{"compound": "MnZn₃", "space_group": "P4/mmm", "system": "neutral Mn vacancy defect (Vac_Mn), simulation box of 32 atoms", "method": "PBE", "near-Fermi-level density of states (DOS, window half-width ≈ 0.4 eV) [states/eV per atom]": 0.465, "degree of spin polarisation around EF [%]": -7.33, "net μ_spin per cell [Bohr magnetons]": 3.599, "maximum spin magnetic moment on a single atom [Bohr magnetons]": 3.130}
{"compound": "ordered Na₀.₅Li₀.₅Sr₃IrO₆", "space_group": "R32", "method": "PBEsol", "near-Fermi-level density of states (DOS, window half-width ≈ 0.4 eV) [states/eV per atom]": 0.381, "degree of spin polarisation around EF [%]": -56.32, "maximum spin magnetic moment on a single atom [Bohr magnetons]": 0.804, "energy of mixing ΔE_mix (reference states: LiSr₃IrO₆ and NaSr₃IrO₆, both in space group R3̄c) [meV atom⁻¹]": 1.694}
{"compound": "Re2MoO9", "space_group": "Cmmm", "method": "PBEsol", "remark": "doubtful", "near-Fermi-level density of states (DOS, window half-width ≈ 0.4 eV) [states/eV per atom]": 0.293}
{"compound": "MnFeNi", "space_group": "P3m1", "system": "substitutional Co impurity at the Ni site (Co_Ni), x_Co = 11.1%", "method": "r²SCAN", "near-Fermi-level density of states (DOS, window half-width ≈ 0.4 eV) [states/eV per atom]": 0.660, "degree of spin polarisation around EF [%]": -48.58, "net μ_spin per cell [Bohr magnetons]": 65.12, "maximum spin magnetic moment on a single atom [Bohr magnetons]": 3.501}
{"compound": "W2NbVO8", "space_group": "Cmm2", "method": "r²SCAN", "near-Fermi-level density of states (DOS, window half-width ≈ 0.4 eV) [states/eV per atom]": 0.271, "degree of spin polarisation around EF [%]": 8.16, "maximum spin magnetic moment on a single atom [Bohr magnetons]": 1.723}
{"compound": "ordered Sn₀.₄Ge₀.₆", "space_group": "Cm", "system": "substitutional Sb impurity at the Ge site (Sb_Ge) (site 5 of 6), x_Sb = 8.33%", "method": "PBE+D3", "near-Fermi-level density of states (DOS, window half-width ≈ 0.4 eV) [states/eV per atom]": 0.163}
{"compound": "NbMoSe₂Te₂", "space_group": "P6̄m2", "method": "r²SCAN", "near-Fermi-level density of states (DOS, window half-width ≈ 0.4 eV) [states/eV per atom]": 0.494}
{"compound": "AgCuIn₄", "space_group": "I422", "system": "neutral Ag-on-Cu antisite defect (Ag_Cu), simulation box of 24 atoms", "method": "r2SCAN+SOC", "near-Fermi-level density of states (DOS, window half-width ≈ 0.4 eV) [states/eV per atom]": 0.351}